Calculated properties

Within r2SCAN, a substitutional ruthenium impurity at the zirconium site in orthorhombic PZO (remark: this charge state isn't settled) is found to have a minimum Ru–O interatomic distance in charge state -4 of 2.00 Å and an off-center distance of the Ru dopant, charge state -4 of 0.95 Å.
Within r2SCAN, an In atom (neighbours O at 2.07, 2.12, 2.15 and 2.16 Å; H at 1.89 Å; nearest metal In at 3.30 Å; 1.9 Å from the defect) at an O vacancy holding one H (charge -1; as H on metal; the missing O was bonded to 3 In and 1 Ga; nearest metals In at 1.8 Å, Ga at 1.9 Å, In at 2.4 Å, In at 2.8 Å and In at 3.4 Å) in amorphous InGaZnO_x (In/Ga/Zn molar ratio 10/1/1) (remark: such values missed their lab check, which had only other elements; a learned potential made the glass; it may ionize in a larger cell; metals trap two of the electrons, and in HSE06 such forms are almost never as stable as charge +1; the sign means little, as η is near 1) is found to have a quadrupole coupling constant C_Q of ¹¹⁵In of -231 MHz and a quadrupolar asymmetry parameter η_Q of 0.94.